Computed values

At the transition-state theory on rev-vdW-DF2//r2SCAN+rVV10 level, HfCl4 adsorbed on a full inhibitor layer of butyl(dimethylamino)dimethylsilane (bound by SiMe2(nBu)(NMe2) → SiC8H20N* + ½ H2; 2.0 per nm²) on clean (110) surface of tungsten (1.48 nm² cell, gas at 10 Pa) (remark: not checked against measurements; with estimated vibrations) shows a log10 of the equilibrium fractional coverage of the molecular (non-dissociated) precursor state at 250 °C, ignoring its reactions of -10.0.

According to transition-state theory on HSE06-D3(BJ)//r2SCAN+rVV10, tricarbonyl(cycloheptatriene)molybdenum adsorbed on a full inhibitor layer of (dimethylamino)trimethylsilane (bound by SiMe3(NMe2) + H* → SiC3H9* + C2H7N; 2.7 per nm²), less one molecule per cell, on amorphous Al2O3 with 7.2 OH per 100 Å² of surface (1.11 nm² cell, gas at 10 Pa) (remark: not checked against measurements; one patch of a glass that a learned potential made; the slab has a lower form; with estimated vibrations) has a log10 of the equilibrium fractional coverage of the molecular (non-dissociated) precursor state at 250 °C, ignoring its reactions of -6.2.

At the transition-state theory on r2SCAN+rVV10 level, hydridodimethylaluminium adsorbed on clean (111) surface of copper (0.88 nm² cell, gas at 10 Pa) shows a log10 of the equilibrium fractional coverage of the molecular (non-dissociated) precursor state at 250 °C, ignoring its reactions of 0.0.

At the transition-state theory on optB88-vdW//r2SCAN+rVV10 level, bis(ethylcyclopentadienyl)ruthenium adsorbed on a full inhibitor layer of benzotriazole (bound by benzotriazole + OH* → C6H4N3* + H2O; 2.1 per nm²), less one molecule per cell, on amorphous SiO2 with 4.1 OH per 100 Å² of surface (1.45 nm² cell, gas at 10 Pa) (remark: not checked against measurements; a better pose may have been missed; one patch of a glass that a learned potential made; the reference layer relaxed to a lower form; the slab has a lower form; with estimated vibrations) shows a log10 of the equilibrium fractional coverage of the molecular (non-dissociated) precursor state at 250 °C, ignoring its reactions of -4.0.